compound & space group & case & functional & remark & result \\
\hline
Zr(NMe2)4 adsorbed on dried amorphous SiO2, with strained, exposed Si and 1.4 free OH per nm² & - & associative (non-dissociative) adsorption at 0.69 nm⁻² & r²SCAN+rVV10 & one small patch, and a learned potential made the glass; the surface is metastable, as it has a lower form & shortest adsorbate–surface Zr–O distance 2.07 angstrom; shortest adsorbate–surface N–Si distance 1.84 angstrom; largest change in d(Zr–N) from the free to the adsorbed molecule 0.355 angstrom; largest change in d(C–N) from the free to the adsorbed molecule 0.039 angstrom; largest change in d(C–H) from the free to the adsorbed molecule -0.015 angstrom \\
aluminum- and phosphorus-doped TiO₂ anatase (1 Al and 1 P in place of titanium in 8 formula units) & - & most stable of the configurations tested, unstressed & HSE06 on r²SCAN+rVV10 geometries & the same calculation in r2SCAN+rVV10 missed its lab check; these methods wrongly put other TiO2 phases below rutile & E − E_rutile -82.3 meV per formula unit \\
bond scission in a free AlBr₃(CO) molecule to form AlBr₃ and CO & - & - & B2GP-PLYP-D3(BJ)//ωB97X-D3(BJ) & not checked against measurements & bond dissociation energy D_0 0.48 eV \\
amorphous InGaZnO4 (cooled at 270 K/ps) & - & Zn atom (bonded to 2 O and 2 H; to 3 O without the defect; 1.61 Å from the defect) at an O vacancy holding two H (charge 0; as two H on metals; the missing O was bonded to 3 Zn; nearest metals Zn at 1.6 Å, Zn at 2.1 Å, Zn at 2.3 Å, Zn at 3.1 Å and In at 3.7 Å) & r2SCAN & such values missed their lab check; a learned potential made the glass & nuclear quadrupole coupling constant C_Q of ⁶⁷Zn 26.9 MHz; quadrupolar asymmetry 0.37 \\
(1̄11)-oriented monoclinic HfO₂ after surface hydroxylation (2.3 × 10¹⁴ terminal and 2.3 × 10¹⁴ bridging OH groups/cm²) & - & surface Hf atom (bonded to 7 O, and to F of the adsorbate; 1.9 Å below the adsorbate-free surface's top heavy atom) beside reacted ClF3 (split into ClF2 (on Hf) and F (on Hf)), adsorbed at a surface density of 0.76 × 10¹⁴ per cm² & r²SCAN+rVV10 & other products may be lower & shortest Hf–O bond length 2.00 angstrom; longest Hf–O bond length 2.61 angstrom; distance from surface Hf to the bonded F atom of the adsorbate 2.27 angstrom \\
gaseous SiH(NiPr2) & - & name: (diisopropylamido)hydridosilicon & ωB97M-V//ωB97X-D3(BJ) & - & energy change on structural relaxation of the cation after vertical ionization -0.46 eV \\
rutile magnesium fluoride & P4₂/mnm & Cl-for-F substitution, under the most favourable growth conditions for the dopant, Δμ_Cl = -3.24 eV and Δμ_F = -5.76 eV relative to the elemental phases & r²SCAN with HSE06 band edges & an unsure finite-size correction; not checked against measurements & formation energy at the VBM for charge state +2 -0.90 eV \\
Zr at the Mo(001)/TiN(001) coincidence interface & - & 1 solute per 0.79 nm², 8:9 surface unit cell match, twist angle 45°, TiN strain -0.7% and -0.7% & r2SCAN & not checked against measurements; an idealized interface, with no sites tried inside the TiN & free-surface segregation energy of a solute from a substitutional site in bulk Mo to the Mo fracture surface (negative if bound) -1.36 eV \\
amorphous In-Ga-Zn oxide (In:Ga:Zn = 1:3:2) & - & O atom (bonded to 2 Ga and 1 Zn at 1.84 to 2.03 Å), defect-free, quenched sample 5 & r²SCAN with semicore states & such values missed their lab check; a learned potential made the glass & electric quadrupole coupling constant C_Q of the O-17 nucleus 3.77 MHz \\
Si (silicon) & Fd3̄m & decohesion at a (111) layer of nitrogen atoms substituting for silicon, nitrogen sheet concentration 1.95/nm², equivalent to 1 in every 4 primitive planar cells, neutral supercell, split at an interlayer distance of 2.36 Å & r²SCAN+rVV10 on r²SCAN geometries & not checked against measurements; may depend on the slab's thickness; less certain, as the guest may lift the face's reconstruction & change in relaxed work of separation per N atom (bulk-to-surface segregation energy, negative if embrittling) -1.38 eV; relaxed (W_sep − W_sep,pure)/W_sep,pure -13.0 %; Griffith work of fracture after relaxation (both fracture surfaces together) 2.87 J m-2 \\
gaseous OsCl⁺ & - & quintet, cation of: osmium monochloride & ωB97X-D3(BJ) & - & energy of zero-point vibrations 0.029 eV; harm. freq. 473 1/cm \\
amorphous multicomponent oxide with In, Ga and Zn cations in a mole ratio of 1:4:1 & - & O atom (neighbours Ga at 1.86 Å (which has 4 O), In at 2.06 Å (5 O), In at 2.15 Å (5 O)), melt-quench model no. 1, without defects & r²SCAN ΔSCF & not checked against measurements; a learned potential made the glass & O 1s XPS binding energy shift vs. the mean over O atoms in the defect-free film -0.03 eV \\
the gas-phase dissociative electron attachment e⁻ + ZnH2 → ZnH + H⁻ & - & - & CCSD(T)//ωB97X-D3(BJ) & not checked against measurements & thermochemical threshold at 0 K 2.66 eV \\
gas-phase dissociative electron attachment e⁻ + SiMeCl3 → SiMeCl2⁻ + Cl & - & - & CCSD(T)//ωB97X-D3(BJ) & not checked against measurements & thermochemical threshold at 0 K 2.58 eV \\
AlN(0001) with Al on-top site coverages θ(NH₂) = 0.75 and θ(NH₃) = 0.25 & - & band of the symmetric N-H stretch of weakly hydrogen-bonded NH2 bonded to Al (6 modes per cell), 1.0 nm² supercell & rev-vdW-DF2 & not checked against measurements; the slab has an unscreened polarization field & IR band intensity per simulation cell (electric field along the surface normal) 0.2 km/mol \\
YAuGe & P63mc & r2SCAN structure & LAK + Boltzmann transport with a constant relaxation time & the same calculation in r2SCAN missed its lab check on Hall coefficients for a constant mean free path; the mean Hall coefficient's sign depends on the scattering that is assumed; so anisotropic that a polycrystal's value can lie far from the mean & ordinary low-field Hall coefficient R_H for B ∥ a at 295 K (negative for electrons) 234 ×10⁻¹⁰ m³/C; ordinary Hall coefficient R_0 in the low-field limit (T = 295 K, H ∥ c, negative for electrons) 249 ×10⁻¹⁰ m³/C; orientationally averaged weak-field ordinary Hall coefficient at 295 K 239 ×10⁻¹⁰ m³/C \\
gas-phase ion-pair formation e⁻ + SiCl2(OMe2) → SiCl2⁻ + Me2O⁺ + e⁻ & - & - & B2GP-PLYP-D3(BJ)//ωB97X-D3(BJ) & not checked against measurements & thermochemical threshold at 0 K 9.34 eV \\
gamma-MoNi₃ & - & r2SCAN cell and atomic positions, with b > c > a & LAK + Boltzmann transport with a constant mean free path & the same calculation in r2SCAN missed its lab check; so anisotropic that a polycrystal's value can lie far from the mean & Hall carrier density at 295 K from the absolute value of the average Hall coefficient 10.4 ×10²² cm⁻³; 295 K Hall mobility per nm of MFP 0.577 cm²/(V s) \\
wurtzite-type AlN with lutetium substituted on 16.7% of the cation sites & - & biaxially strained (+3%) (0001) film, single Al₄₀Lu₈N₄₈ SQS, coherent polarization reversal through the layered hexagonal phase & HSE06 on r²SCAN+rVV10 geometries & not checked against measurements & polarisation switching barrier 201.7 meV per formula unit \\
pristine ruthenium (0001) substrate & - & C atom (bonded to O and 2 C, and to Ru of the surface) of intact adsorbed acetone, adsorbed at a surface density of 0.99 × 10¹⁴ per cm² & RPBE ΔSCF on r²SCAN+rVV10 geometries & not checked against measurements & core-level C 1s binding-energy shift (relative to C bonded to O and 2 C in gaseous acetone, after adding the adsorbate-free surface's work function) -3.44 eV \\
LaNiO₃/t-BaTiO₃ (P4mm)/LaNiO₃ (001) junction with LaO-terminated electrodes at zero bias (short circuit) & - & abrupt interfaces, cubic-phase perovskite LaNiO₃ strained to match a single-domain, TiO₂-terminated film of 17 cation planes & RPBE on r²SCAN+rVV10 geometries & the same calculation in r2SCAN+rVV10 missed its lab check; carriers spilled into the film in r2SCAN+rVV10, so barriers and fields reflect a pinned band edge, not the interface; includes any change in the interface's bonding & ΔΦ_B for electrons (P away from electrode − P toward electrode) 0.82 eV \\
freestanding Hf₀.₅Zr₀.₅O₂ membrane with (001) faces and 8 cation layers, derived from the monoclinic P21/c polymorph & - & alternating Hf and Zr planes, in-plane lattice parameters relaxed, as-cut areas used, clean surfaces & r²SCAN+rVV10 & the same calculation in HSE06 missed its lab check; the k-mesh can miss a band edge & ionisation energy from the bulk band edge (face with the higher vacuum level) 7.95 eV; depth of the bulk valence band maximum below the lower of the two surface vacuum levels 7.77 eV \\
tricarbonyl(2,3-dimethylbutadiene)ruthenium adsorbed on β-Si3N4(0001) with 6.0 F and 6.0 NH per nm² & - & associative (non-dissociative) adsorption at 0.67 nm⁻² & rev-vdW-DF2//r²SCAN+rVV10 & not checked against measurements & binding energy to the surface (negative if bound) -0.50 eV \\
F_O defect in a-In-Ga-Zn-O with a cation ratio of In:Ga:Zn = 3:1:1 & - & O site with Zn–O = 1.91 Å and In–O = 2.02, 2.03 Å before defect formation, E_F = E_CBM, chemical potentials from ½F₂ and ½O₂ & HSE06 (relaxed in HSE06) & a learned potential made the glass; not checked against measurements; one site in one model; the ion has left its site, so it's more like an interstitial near a neutral vacancy; includes a lasting rearrangement of the glass & charged-state formation energy (q = -1) 1.19 eV \\
amorphous HfO₂ layer contacted on both sides by Pt(111) & - & Hf atom (bonded to 7 O at 2.06 to 2.27 Å; 5.5 Å into the amorphous HfO2 from the electrode's outer plane) in a stack & LAK ΔSCF on r²SCAN geometries & atoms' shifts narrowly missed their lab check; one small model of the interface; the stack has a lower, rebuilt form; the shift's zero is unsure by a few tenths of an eV; the frozen core made Hf's shifts 21% too large in test molecules & hafnium 4f binding energy minus its average over the amorphous HfO₂ region 3 to 5.5 Å away from the metal -0.21 eV \\
dissociation of gaseous Ir(NH₂)₃⁻ into Ir(NH₂)₂⁻ and NH₂ & - & - & ωB97M-V//ωB97X-D3(BJ) & not checked against measurements & dissociation energy at 0 K 2.24 eV \\
gaseous TiCl3(NH2) & - & name: amidotrichlorotitanium & ωB97M-V//ωB97X-D3(BJ) & not checked against measurements & IP_vert 10.54 eV; adiabatic ionization energy (AIE) 9.87 eV; E(neutral) − E(anion) with both at the neutral equilibrium geometry 1.87 eV; EA_adiab 2.45 eV; anion VDE 2.91 eV \\
amorphous multicomponent oxide with In, Ga and Zn cations in a mole ratio of 4:2:3 & - & In atom (bonded to 5 O; 2.62 Å from the defect) at an O vacancy holding two H (charge +2; as one H on metal and a hydroxyl; the missing O was bonded to 3 In; nearest metals In at 2.1 Å, In at 2.5 Å, Zn at 2.8 Å, In at 2.9 Å and Zn at 3.4 Å) & HSE06 on r²SCAN geometries & such values missed their lab check, which had only other elements; a learned potential made the glass & ¹¹⁵In quadrupole coupling C_Q (eQV_zz/h) 249 MHz \\
TaAl₃ (tantalum trialuminide) & I4/mmm & slip on (001) with slip vector [010], cut between adjacent atomic planes with a spacing of 2.13 Å & r2SCAN & - & length of the slip vector, b 3.835 angstrom \\
gas-phase reaction SnCl3(OH) → SnCl3 + OH & - & - & a collision-limit estimate on CCSD(T)//PBE0-D3(BJ) & not checked against measurements & log10 of the upper-bound first-order rate constant (s⁻¹) in the high-pressure limit at 200 °C -22.5; log10 of the upper-bound first-order rate constant (s⁻¹) in the high-pressure limit at 300 °C -15.5; log10 of the upper-bound first-order rate constant (s⁻¹) in the high-pressure limit at 400 °C -10.7 \\
gas-phase dissociative ionization e⁻ + AlMe2(NEt2) → AlMe2⁺ + NEt2 + 2 e⁻ & - & - & r²SCAN-D4//ωB97X-D3(BJ) & not checked against measurements & thermochemical threshold at 0 K 9.98 eV \\
dissociation of adsorbed SiI into adsorbed I and Si on Mo(321) & - & - & optB88-vdW//rev-vdW-DF2 & not checked against measurements & reaction energy at infinite separation of the adsorbed species -2.17 eV \\